{"compound": "Sn4In4Cu3Ni8", "space_group": "Amm2", "system": "slab: large", "method": "DFT (r2SCAN)", "remark": "+0.49 eV on another face", "CH3 adsorption energy (r2SCAN) [eV]": 0.73}